Computed values

Xe (space group Fm3̄m) (at 4 GPa) was studied in evGW0@r2SCAN, where its computed min. direct gap equals 9.646 eV. Measurements on Xe (fcc, Fm-3m) at ambient pressure find a band gap of 9.3 eV.

Within revM06, NiAs-type BaO (space group P63/mmc) (-2.4% biaxial strain in the (11-20) plane, other dimensions held) is found to have a computed min. direct gap of 5.412 eV and a median of the optical transition energies of 11.31 eV. In experiments on unstrained BaO (NaCl type, Fm-3m), the smallest direct gap is 3.98 eV (single crystal, 2 K, direct gap at X point).

Within DFT-LDA, Sn2PtS3Se3 (space group P3m1) (+0.5% uniaxial strain along [1-100]) is found to have a computed min. direct gap of 1.122 eV.

Within DFT (PBEsol), Y₂PdZnO₆ (space group R3̄) is found to have a computed min. direct gap of 1.661 eV.

C₆H₅FN₂ (space group P1̄) (at 4 GPa) was studied in DSH, where its computed min. direct gap equals 5.874 eV.

Within r2SCAN meta-GGA, fergusonite LuTaO₄ (space group C2/c) (+2% (100) biaxial strain) is found to have a computed min. direct gap of 4.773 eV.

Li₂LaYS₄ (space group I4̄m2) was studied in HSE06 hybrid DFT, where its computed min. direct gap equals 3.151 eV.

C₁₆H₂₂Br₆F₂P₂Sn (space group P1̄) was studied in vdW-DF2, where its computed min. direct gap equals 1.288 eV.

Within HSE06+D3, C₇H₄Br₂O (space group P2₁/m) (+3% (010) biaxial strain) is found to have a computed min. direct gap of 3.162 eV, a strain-induced change in total energy of 1.417 meV per atom and an average in-plane stress (tensile positive) of 0.576 GPa.

TeSe (space group P1) (+0.5% uniaxial strain along [100]) was studied in HSE06+D3 (remark: doubtful: the step to a band edge, which was taken from another method's bands, may not hold here), where its computed min. direct gap equals 1.573 eV. As measured, unstrained Se0.5Te0.5 (alloy, P3121) has an optical gap of 0.75 eV (approximate, nominal composition, optical absorption).

Mg₅Be₂Se₃Te₄ (space group R3m) was studied in DFT (PBEsol), where its computed min. direct gap equals 1.579 eV.

Within r2SCAN+D3(BJ), La₂O₃ (space group Pnma) (-1% (100) biaxial strain) is found to have a computed min. direct gap of 3.133 eV. In the lab, La2O3 (C-form, Ia-3) shows an optical gap of 5.6 eV (film, onset of strong absorption, UV absorption edge).

CsLiZrF₆ (space group P312) (ε_biax = +3% in the (0001) plane, all other strains zero) was studied in evGW0@r2SCAN, where its computed min. direct gap equals 11.08 eV.

ordered Cd₀.₅Zn₀.₅Se₀.₇₅Te₀.₂₅ (space group C2) (ε_biax = +1% in the (001) plane, all other strains zero) was studied in GW (G0W0 from r2SCAN), where its computed min. direct gap equals 1.623 eV.

Within B3LYP, Na₂AgTlF₆ (space group R3) (ε_biax = -3% in the (112̄0) plane, all other strains zero) is found to have a computed min. direct gap of 3.046 eV.

Within SCAN0, Ac₂SiI₂ (space group P3̄m1) is found to have a computed min. direct gap of 1.617 eV.